Simulation summary

BiSbTe3 (P2/m), B_Bi, chemically ordered alloy by DD-RSH-CAM (remark: a further charge may be stable; this method missed its lab check) → only stable charge state 0.00 e
InAl3As4 (indium aluminum arsenide) (P-43m), K_i, chemically ordered alloy by r2SCAN with HSE06 band edges (remark: the carriers may be the host's own; a lower state may be missing; a further charge may be stable) → only stable charge state 1 e